[r²SCAN] 4H-SiC [P63mc], Ga on Si's site next to P on C's site, 4H polytype, charge 0, on the C site with 4 Si at 1.89 Å and the Si site with 4 C at 1.89 to 1.90 Å (remark: such values missed their lab check): initial-state Si 2p BE shift vs. the perfect crystal (avg. of 2 atoms, 3.8 Å from defect center) = -0.21 eV, initial-state C 1s BE shift vs. the perfect crystal (avg. of 2 atoms, 4.1 Å from defect center) = 0.09 eV, initial-state C 1s core-level binding energy shift relative to the pristine crystal for an atom 5.3 Å from the defect center = -0.18 eV
[r²SCAN] diamond cubic Si [Fd-3m], Pt on Si's site next to Sb on Si's site, charge +1 (remark: such values missed their lab check; one k-point can split like atoms by about 0.3 eV; the frozen core may make Si's shifts 10 to 20% too large): initial-state Si 2p BE shift vs. the perfect crystal (avg. of 2 atoms, 3.0 Å from defect center) = 0.63 eV, initial-state Si 2p BE shift vs. the perfect crystal (avg. of 2 atoms, 3.1 Å from defect center) = 0.53 eV, initial-state Si 2p core-level binding energy shift relative to the pristine crystal for an atom 3.2 Å from the defect center = 0.17 eV, initial-state Si 2p core-level binding energy shift relative to the pristine crystal for an atom 3.3 Å from the defect center = 0.42 eV, silicon 2p initial-state chemical shift in binding energy, referenced to the perfect lattice and averaged over the 4 atoms in the lower-valued of 2 distinct sets lying 4.0 Å from the centre of the defect = 0.30 eV, initial-state Si 2p core-level binding energy shift relative to the pristine crystal, averaged over 2 atoms at 4.0 Å from the defect center (higher value of 2 inequivalent site types at that distance) = 0.34 eV